We ran DFT-r2SCAN on the neutral point defect C_i in tetragonal Ti4CuSe8 in I-4m2, No. 119 (pure-element reservoirs, 26-atom supercell) and found that its ΔEf is 2.52 eV.
We ran PET-OMAD-S+D3(BJ) (machine-learned potential) on the neutral point defect Ga_As (site 4 of 7) in triclinic In7GaPAs7 in P1, No. 1 (pure-element reservoirs, 32-atom supercell) and found that its ΔEf is 1.81 eV.
We ran DFT-r2SCAN on a neutral P vacancy in Cr6AlP in Pm-3 (32-atom cell, from the pure elements) and found that its ΔEf is 4.64 eV.
We ran DFT-r2SCAN on the neutral point defect Pt_La (next to 2 Pt and 2 Ru) in triclinic La8Ru3Pt2 in P-1, No. 2 (pure-element reservoirs, 26-atom supercell) and found that its ΔEf is 0.64 eV.
We ran DFT-PBEsol on the neutral point defect Sr_i in tetragonal Ba4Sr5Ir in I4/mmm, No. 139 (pure-element reservoirs, 30-atom supercell) and found that its ΔEf is 1.36 eV.
We ran r²SCAN+D3(BJ)-ATM on the neutral point defect V_Se (site 5 of 8) in trigonal Hf4ZrSe8Te2 in P3m1, No. 156 (pure-element reservoirs, 45-atom supercell) and found that its ΔEf is 3.59 eV.
We ran DFT-r2SCAN on the neutral point defect Al_i in trigonal ZrTa3Al2C2 in P3m1, No. 156 (pure-element reservoirs, 32-atom supercell) and found that its ΔEf is 1.18 eV.
We ran DFT-PBEsol on the neutral point defect V_Ir (next to 5 Al, 4 Cu, 2 Ir and 1 Mo) in monoclinic MoIr4Cu3Al4 in C2, No. 5 (pure-element reservoirs, 36-atom supercell) and found that its ΔEf is 2.44 eV.